DFT results

Calculations on AgMnTe₂ (Cm, monoclinic) with DFT (PBEsol) yield a density of states N(E) averaged over approximately EF ± 0.4 eV of 0.534 states/eV per atom and a maximum spin magnetic moment on a single atom of 3.349 μ_B.
With r2SCAN meta-GGA, we obtain for B₇N₅P₂ (R3m, rhombohedral) (+1.5% equibiaxial strain in (112̄0), other strain components zero) a density of states N(E) averaged over approximately EF ± 0.4 eV of 0.048 states/eV per atom, a total energy per atom referenced to zero strain of 7.079 meV/atom and an average in-plane normal stress (+ tensile, − compressive) of 10.53 GPa.
With r2SCAN meta-GGA, we obtain for Zr₈Co₃Cu (C222, orthorhombic) (biaxial ε∥ = -1%, (010) plane) a density of states N(E) averaged over approximately EF ± 0.4 eV of 1.144 states/eV per atom, a total energy per atom referenced to zero strain of 0.980 meV/atom and an average in-plane normal stress (+ tensile, − compressive) of -0.824 GPa.
With DFT (PBEsol), we obtain for Ti₇Ge₄ (R3̄m, rhombohedral) a density of states N(E) averaged over approximately EF ± 0.4 eV of 0.951 states/eV per atom.
Calculations on Sc₃GeN₂ (P6₃/mmc, hexagonal) (at 6 GPa) with DFT (PBEsol) yield a density of states N(E) averaged over approximately EF ± 0.4 eV of 0.194 states/eV per atom.
Calculations on Pu₃Sn (P4mm, tetragonal) (biaxial ε∥ = +0.5%, (100) plane) with DFT (PBEsol) yield a density of states N(E) averaged over approximately EF ± 0.4 eV of 3.302 states/eV per atom, a total energy per atom referenced to zero strain of 0.377 meV/atom and an average in-plane normal stress (+ tensile, − compressive) of 0.464 GPa.
With r2SCAN meta-GGA, we obtain for Sc₃IrZn₂ (I4/mmm, tetragonal) (I4/mmm site ordering, fraction of unlike pairs = 56%) a density of states N(E) averaged over approximately EF ± 0.4 eV of 0.532 states/eV per atom and a ΔE relative to the P4/mmm configuration of -17.94 meV/atom.
Calculations on ordered Ni₃Si₀.₅Ge₀.₅ (R3̄m, rhombohedral) (+1% uniaxial deformation along [0001]) with DFT (PBEsol) yield a density of states N(E) averaged over approximately EF ± 0.4 eV of 0.660 states/eV per atom, a total energy per atom referenced to zero strain of 0.983 meV/atom and an axial stress under uniaxial loading (tensile positive) of 3.234 GPa.
Calculations on Zr₂TiCo₃Cu₆ (Cmcm, orthorhombic) with HSE06 hybrid DFT yield a density of states N(E) averaged over approximately EF ± 0.4 eV of 0.264 states/eV per atom.
Calculations on C14 TiCr₂ (P6₃/mmc, hexagonal) with WC yield a density of states N(E) averaged over approximately EF ± 0.4 eV of 0.765 states/eV per atom.
With DFT (PBEsol), we obtain for Mn₄Ru₈SbAs₃ (Pm3̄m, cubic) (under uniaxial strain of -2.25% in the [001] direction, other dimensions fixed) a density of states N(E) averaged over approximately EF ± 0.4 eV of 0.608 states/eV per atom, a spin polarization near EF of 72.01 %, a maximum spin magnetic moment on a single atom of 3.376 μ_B, a total energy per atom referenced to zero strain of 8.106 meV/atom and an axial stress under uniaxial loading (tensile positive) of -8.556 GPa.
Calculations on HfTiAsSb (P6₃mc, hexagonal) with rev-vdW-DF2 yield a density of states N(E) averaged over approximately EF ± 0.4 eV of 0.700 states/eV per atom.